Computed values

compound	case	method	remark	bond distance of the new F–Si bond in the final state [Å]	bond distance of the new B–O bond in the final state [Å]
amorphous SiO2 with 1.4 free OH per nm²	ligand transfer O* + BF3 → O-BF2* + F*, which hands F to a top Si atom (originally bonded to 4 O), 1.45 nm² cell	r2SCAN+rVV10	one patch of a glass that a learned potential made; the site is in a strained three-membered ring; the surface is metastable, as it has a lower form	1.60	1.34